At the AM05 level, the (010) surface of monoclinic HfO2 (P21/c) (5.2 Å film) (remark: doubtful: it includes the strain energy of another functional's geometry) shows a surface energy per unit area of 2.52 J/m2.

According to DFT (PBEsol), zinc-blende AsGa (1 1 0) (F$\bar{4}$3m, no. 216) (6.1 Å film) (remark: doubtful: it includes the strain energy of another functional's geometry) has a surface energy per unit area of 0.75 J/m2. Experimentally, the (110) surface of AsGa (F-43m) has a surface energy of 0.76 J/m² ((110) face, fracture surface energy).

According to DFT (PBE), AuCuIn$_8$ (0 1 0) (C222, no. 21) (11.9 Å film) has a surface energy per unit area of 0.38 J/m2.

At the DFT (PBE) level, face-centered cubic Ru (1 1 1) (8.7 Å film) shows a surface energy per unit area of 2.43 J/m2.

According to DFT (PBEsol), the (100) surface of ZrSiTe (P4/nmm) (9.3 Å film) has a surface energy per unit area of 1.57 J/m2.

At the DFT (PBE) level, Ge$_2$Hf$_3$ (1 0 0) (P4/mbm, no. 127) (7.1 Å film) (remark: doubtful: it includes the strain energy of another functional's geometry) shows a surface energy per unit area of 2.16 J/m2.

At the DFT (PBEsol) level, B$_4$N$_3$P (11$\bar{2}$0) (P3m1, no. 156) (6.7 Å film) shows a surface energy per unit area of 0.48 J/m2.

According to PET-MAD-S 1.6 (machine-learned potential), Al$_2$CS (11$\bar{2}$0) (R3m, no. 160) (10.4 Å film) has a surface energy per unit area of 1.28 J/m2.

At the PET-OMat-S (machine-learned potential) level, MnSe$_2$ (0 0 1) (Pa$\bar{3}$, no. 205) (5.8 Å film) (remark: not the ground state) shows a surface energy per unit area of 0.42 J/m2.

According to DFT (LDA), HfPdSi (0 0 1) (Pnma, no. 62) (11.3 Å film) (remark: doubtful: it includes the strain energy of another functional's geometry) has a surface energy per unit area of 2.76 J/m2.

According to DFT (r2SCAN), the (010) surface of HfZrTiN3 (Imm2) (9.0 Å film) has a surface energy per unit area of 1.58 J/m2.

At the DFT (PBE) level, the (001) surface of HfGeO4 (I41/a) (5.3 Å film) shows a surface energy per unit area of 0.86 J/m2.

According to r2SCAN+D3(BJ), rock-salt AsLa (1 1 0) (10.9 Å film) (remark: doubtful: it includes the strain energy of another functional's geometry) has a surface energy per unit area of 1.41 J/m2.

At the PBE+D3(BJ) level, beta-Ga$_2$O$_3$ (1 0 0) (C2/m, no. 12) (11.8 Å film) (remark: doubtful: it includes the strain energy of another functional's geometry) shows a surface energy per unit area of 0.78 J/m2.

At the DFT (PBE) level, AlAs$_2$In$_2$N (1 0 0) (Imm2, no. 44) (7.7 Å film) shows a surface energy per unit area of 0.27 J/m2.

According to DFT (PBEsol), L12 FePd$_3$ (1 1 1) (Pm$\bar{3}$m, no. 221) (6.6 Å film) has a surface energy per unit area of 1.77 J/m2.

According to DFT (r2SCAN), C$_2$TaV (1 1 0) (P4/mmm, no. 123) (10.8 Å film) (remark: doubtful: it includes the strain energy of another functional's geometry) has a surface energy per unit area of 1.47 J/m2.

At the PET-OMAD-S (machine-learned potential) level, HfN$_6$Zr$_5$ (0 1 0) (C2/m, no. 12) (9.6 Å film) shows a surface energy per unit area of 2.76 J/m2.

At the DFT (PBEsol) level, the (001) surface of rutile-type ZrO2 (P42/mnm) (9.7 Å film) shows a surface energy per unit area of 1.66 J/m2. Experimentally, ZrO2 (monoclinic, P21/c) has a mean surface energy of 1.9 J/m² (surface enthalpy, derived from experimental data).

At the PET-MAD-S 1.6 (machine-learned potential) level, β-N$_4$Si$_3$ (0001) (4.4 Å film) shows a surface energy per unit area of 3.12 J/m2. Experiment gives N4Si3 (phase not stated) a mean surface energy of 1.8 J/m² (powder, clean, not oxidised).

According to DFT (LDA), β-tin-type InSb (1 0 0) (I$\bar{4}$m2, no. 119) (11.6 Å film) (remark: doubtful: it includes the strain energy of another functional's geometry) has a surface energy per unit area of 0.47 J/m2.

According to DFT (PBE), GeN$_4$SiSn (0 1 0) (P2$_1$/m, no. 11) (7.8 Å film) (remark: doubtful: it includes the strain energy of another functional's geometry) has a surface energy per unit area of 1.70 J/m2.

According to SevenNet-l3i5 (machine-learned potential), rock-salt AgCl (0 0 1) (16.3 Å film) has a surface energy per unit area of 0.11 J/m2.

According to revPBE, STeZn$_2$ (11$\bar{2}$0) (P3m1, no. 156) (6.1 Å film) has a surface energy per unit area of 0.18 J/m2.

At the DFT (PBEsol) level, the (010) surface of NiAl3 (Pnma) (11.1 Å film) (remark: doubtful: it includes the strain energy of another functional's geometry) shows a surface energy per unit area of 1.70 J/m2.

According to r2SCAN+D4, Al$_5$As$_3$P$_2$ (1 0 0) (I$\bar{4}$m2, no. 119) (7.9 Å film) (remark: doubtful: it includes the strain energy of another functional's geometry) has a surface energy per unit area of 1.02 J/m2.

According to SevenNet-l3i5 (machine-learned potential), CN$_2$Nb$_2$W (0 1 0) (Amm2, no. 38) (8.8 Å film) has a surface energy per unit area of 2.30 J/m2.

At the rigid-ion Morse (force field) level, the (0001) surface of ilmenite-type ZnSnO3 (R-3) (9.5 Å film) shows a surface energy per unit area of 0.88 J/m2.

According to MACE-MPA-0 (machine-learned potential), CaSnSr (0 1 0) (Pnma, no. 62) (5.1 Å film) has a surface energy per unit area of 0.50 J/m2.

According to DFT (r2SCAN), the (11-20) surface of In5P3As2 (R3m) (8.6 Å film) (remark: doubtful: it includes the strain energy of another functional's geometry) has a surface energy per unit area of 0.63 J/m2.

According to WC, hcp Zn (0001) (12.3 Å film) (remark: doubtful: it includes the strain energy of another functional's geometry) has a surface energy per unit area of 0.47 J/m2. Experimentally, the (0001) surface of Zn (P63/mmc) has a surface energy of 0.575 J/m² (hcp, single crystal, (0001) face, cleavage).

At the EAM (force field) level, CoFe$_2$Ni (1 1 0) (Pmmm, no. 47) (6.1 Å film) shows a surface energy per unit area of 1.59 J/m2.